1. the product complex of the gas-phase protolysis Pt(MeCp)(CH3)3 + CH3C(O)OH → Pt(CH3C(O)O)(CH3)3 + MeCpH, singlet; MeCpH: 1-methylcyclopentadiene: ωB97X-D3(BJ) Pt–C separation for the bond that undergoes scission in the reaction 2.48 Å, Mayer bond order of the Pt–C bond broken in the reaction 0.47, H–O separation for the bond that undergoes scission in the reaction 2.67 Å, Mayer bond order of the H–O bond broken in the reaction 0.00, Pt–O distance (bond formed in the reaction) 2.22 Å, bond order (Mayer) of the Pt–O bond formed on going from reactants to products 0.64